Calculated properties

| crystal | functional | result |
|---|---|---|
| surface of H2N–Si–O–Si(O)(O)–F dimers (strain ε = +0.5%) | VASP (PBE, half hole) | O(1s) core-electron binding energy shift -0.18 eV; Si(2p) core-electron binding energy shift at the right atom 4.17 eV |
| oxygen-bridged dimer H3CO–Si(O)(O)–O–Si–SH at a strain of +1% | VASP (PBE, half hole) | O(1s) core-electron binding energy shift 0.63 eV; Si(2p) core-electron binding energy shift at the right atom 1.50 eV |
| H–Si(O)–O–Si–NH2 dimers | Quantum ESPRESSO (PBE, equivalent core) | O(1s) core-electron binding energy shift -0.43 eV; Si 2p CLS (left atom) 1.68 eV |
| H3CO-Si-O-Si-CH3 surface dimer (ε = +1.5%) | VASP (PBE, half hole) | O(1s) core-electron binding energy shift 0.10 eV; Si(2p) core-electron binding energy shift at the right atom 1.11 eV |
| +0.5% strained Cl-Si(O)-S-Si-OH dimer | VASP (PBE, half hole) | O(1s) core-electron binding energy shift -1.01 eV; Si(2p) core-electron binding energy shift at the right atom 1.09 eV |
| surface of Si–CH2–Si dimers terminated by H (left) and OCH3 (right), strained by +2 percent | Quantum ESPRESSO (PBE, equivalent core) | O(1s) core-electron binding energy shift -0.01 eV; Si 2p CLS (left atom) 0.47 eV |
| H2N–Si(NH)–O–Si–H dimers at +1.5% strain | VASP (PBE, initial state) | O(1s) core-electron binding energy shift -0.20 eV; N(1s) core-electron binding energy shift -0.04 eV; Si 2p CLS (left atom) 0.52 eV; Si(2p) core-electron binding energy shift at the right atom 0.49 eV |
| F–Si(O)(O)–O–Si–SH dimers at −1.5% strain | r2SCAN ΔSCF with a full core hole | O(1s) core-electron binding energy shift -0.37 eV; Si(2p) core-electron binding energy shift at the right atom 1.44 eV |
| HO-Si(NH)-O-Si-H dimer configuration at ε = +1.5% | Quantum ESPRESSO (PBE, equivalent core) | O(1s) core-electron binding energy shift 0.35 eV; Si(2p) core-electron binding energy shift at the right atom 1.22 eV |
| Si–NH–Si(O) dimer functionalized with HO– (left) and –OCH3 (right) at −2% applied strain | r2SCAN ΔSCF with a full core hole | O(1s) core-electron binding energy shift -0.33 eV; Si(2p) core-electron binding energy shift at the right atom 1.95 eV |
| Cl–Si(O)–NH–Si–CH3 dimers under +1% strain | r2SCAN ΔSCF with a full core hole | O(1s) core-electron binding energy shift -0.90 eV; Si 2p CLS (left atom) 2.06 eV; Si(2p) core-electron binding energy shift at the right atom 0.82 eV |
| H3CO–Si–Si(O)–Cl surface dimer | r2SCAN ΔSCF with a full core hole | O(1s) core-electron binding energy shift -0.63 eV; Si 2p CLS (left atom) 0.67 eV; Si(2p) core-electron binding energy shift at the right atom 1.24 eV |